DFT results

formula	system	method	remark	result
a-InGaZnO4 model prepared by cooling at 3 K/ps	Zn atom (bonded to 4 O at 1.93 to 1.96 Å), sample 1, generated by quenching, no defect introduced	HSE06 on r2SCAN geometries	such values missed their lab check; a learned potential made the glass; the sign means little, as η is near 1	nuclear quadrupole coupling constant C_Q of ⁶⁷Zn -14.7 MHz
amorphous In-Ga-Zn-O (In:Ga:Zn = 1:1:4)	Zn atom (bonded to 4 O at 1.95 to 2.04 Å), sample 4, generated by quenching, no defect introduced	LAK on r2SCAN geometries	such values missed their lab check; a learned potential made the glass	nuclear quadrupole coupling constant C_Q of ⁶⁷Zn 20.2 MHz
amorphous In-Ga-Zn oxide (In:Ga:Zn = 1:1:2)	Zn atom (bonded to 4 O; 2.66 Å from the defect) at interstitial H (charge -1; as H on metal; nearest metals Zn at 1.7 Å, In at 1.9 Å, Zn at 2.7 Å, Ga at 2.9 Å and Zn at 3.4 Å)	r2SCAN	such values missed their lab check; a learned potential made the glass; usually not the lowest form at this charge; includes a lasting rearrangement of the glass	nuclear quadrupole coupling constant C_Q of ⁶⁷Zn 27.0 MHz; EFG asymmetry parameter η 0.64
amorphous In-Ga-Zn-O (In:Ga:Zn = 5:1:6)	Zn atom (bonded to 4 O; to 5 O without the defect; 3.66 Å from the defect) at an O vacancy holding two H (charge +2; as one H on metal and a hydroxyl; the missing O was bonded to 1 In and 3 Zn; nearest metals Zn at 1.8 Å, In at 2.0 Å, Zn at 2.4 Å, Zn at 2.4 Å and In at 3.6 Å)	r2SCAN	such values missed their lab check; a learned potential made the glass; includes a lasting rearrangement of the glass	nuclear quadrupole coupling constant C_Q of ⁶⁷Zn -17.7 MHz; EFG asymmetry parameter η 0.84
amorphous In-Zn-O with In:Zn = 1:1	Zn atom (bonded to 4 O at 1.87 to 2.09 Å), sample 4, generated by quenching, no defect introduced	HSE06 on r2SCAN geometries	such values missed their lab check; a learned potential made the glass	nuclear quadrupole coupling constant C_Q of ⁶⁷Zn 29.1 MHz
amorphous In-Ga-Zn oxide (In:Ga:Zn = 2:1:3)	Zn atom (neighbours O at 1.91, 1.94, 2.00 and 2.03 Å; nearest metal Ga at 2.90 Å; 2.27 Å from the defect) at an O vacancy (charge +2; the missing O was bonded to 1 In and 2 Zn; nearest metals Zn at 2.2 Å, Zn at 2.3 Å, In at 2.4 Å, Zn at 3.1 Å and In at 3.1 Å)	r2SCAN	such values missed their lab check; a learned potential made the glass	nuclear quadrupole coupling constant C_Q of ⁶⁷Zn 35.3 MHz; EFG asymmetry parameter η 0.48
amorphous In-Ga-Zn oxide (In:Ga:Zn = 1:3:2)	Zn atom (bonded to 4 O at 1.92 to 2.03 Å), defect-free, quenched sample 5	HSE06 on r2SCAN geometries	such values missed their lab check; a learned potential made the glass	nuclear quadrupole coupling constant C_Q of ⁶⁷Zn 15.6 MHz
amorphous In-Zn-O with In:Zn = 1:2	Zn atom (bonded to 4 O; 3.60 Å from the defect) (the higher in coupling of 2 such) at an O vacancy holding one H (charge -1; as H on metal; the missing O was bonded to 1 In and 3 Zn; nearest metals In at 1.9 Å, Zn at 1.9 Å, Zn at 2.3 Å, Zn at 2.4 Å and Zn at 3.6 Å)	LAK on r2SCAN geometries	such values missed their lab check; a learned potential made the glass; it may ionize in a larger cell; metals trap two of the electrons, and in HSE06 such forms are almost never as stable as charge +1	nuclear quadrupole coupling constant C_Q of ⁶⁷Zn 29.6 MHz
amorphous In-Zn oxide (In:Zn = 1:3)	Zn atom (bonded to 4 O; 3.10 Å from the defect) at an O vacancy (charge 0; the missing O was bonded to 3 In and 1 Zn; nearest metals In at 2.0 Å, In at 2.0 Å, In at 2.7 Å, Zn at 2.7 Å and Zn at 2.9 Å)	r2SCAN	such values missed their lab check; a learned potential made the glass; it may ionize in a larger cell	nuclear quadrupole coupling constant C_Q of ⁶⁷Zn -15.7 MHz; EFG asymmetry parameter η 0.29
amorphous In-Ga-Zn oxide (In:Ga:Zn = 3:1:2)	Zn atom (bonded to 4 O at 1.93 to 2.07 Å), defect-free, quenched sample 3	r2SCAN	such values missed their lab check; a learned potential made the glass	nuclear quadrupole coupling constant C_Q of ⁶⁷Zn -21.0 MHz; EFG asymmetry parameter η 0.82
amorphous In-Ga-Zn-O (In:Ga:Zn = 1:3:6)	Zn atom (bonded to 5 O; 3.57 Å from the defect) at an O vacancy (charge 0; the missing O was bonded to 2 Ga and 1 Zn; nearest metals Ga at 1.3 Å, Ga at 1.3 Å, Zn at 3.0 Å, Zn at 3.0 Å and Zn at 3.5 Å)	LAK on r2SCAN geometries	such values missed their lab check; a learned potential made the glass; includes a lasting rearrangement of the glass	nuclear quadrupole coupling constant C_Q of ⁶⁷Zn -25.4 MHz
amorphous Ga-Zn-O with Ga:Zn = 1:5	Zn atom (bonded to 3 O and 1 H; to 4 O without the defect; 1.76 Å from the defect) at interstitial H (charge -1; as H on metal; nearest metals Zn at 1.7 Å, Zn at 1.8 Å, Zn at 2.6 Å, Zn at 3.3 Å and Zn at 3.3 Å)	r2SCAN	such values missed their lab check; a learned potential made the glass; usually not the lowest form at this charge	nuclear quadrupole coupling constant C_Q of ⁶⁷Zn -22.3 MHz; EFG asymmetry parameter η 0.46